Computed values

Y2TiPt2In3 (space group Amm2) was studied in r²SCAN, where its real permittivity ε′ at 633 nm equals -4.1 and its ε2 at 633 nm equals 28.

Within r²SCAN, LaRh3BP (space group Cmcm) is found to have a real permittivity ε′ at 633 nm of 6.4 and an ε2 at 633 nm of 18.